Simulation summary

Formula	Case	Theory	d$_{avg}$ of the bonds involved in the stretching mode [Å]
Q³ α-cristobalite SiO$_{2}$(101) surface (4.9 SiOH nm⁻²)	band of the O-H stretch of weakly hydrogen-bonded OH bonded to Si (the higher in wavenumber of 2 such; 3 modes per cell) at the reacting site before the step O-H* + HfBr4 → O-HfBr3* + HBr, lateral cell size 1.6 nm²	rev-vdW-DF2	0.976